First-principles data

Calculations on MnCo10Ni (Pmm2) with HSEsol yield a computed band gap of 0.0 eV.

Calculations on the L10 FeNi (110) surface (3.5 Å thin film) with r²SCAN yield a net magnetic moment of 1.9 μB per atom.